{"compound": "free-standing β-Ga2O3 (001) slab (C2/m phase) with 6 cation layers", "system": "indexed on a 12.2 × 3.0 × 5.8 Å cell, 2×1 cell, with 1 × (O added as a peroxide) on each face per 37 Å² cell", "method": "r2SCAN+rVV10", "remark": "not checked against measurements", "surface stress fxx (x along the 6.08 Å cell edge, tensile > 0) [N/m]": 3.45, "in-plane surface stress normal to the 6.08 Å lattice vector (positive = tensile) [N/m]": 2.74, "magnitude of the surface stress fxy (x along the 6.08 Å cell edge) [N/m]": 0.07}